- MgScGa (space group P-62m), (10-10) surface, 12.0 Å film: GGA-PBEsol work function 3.53 eV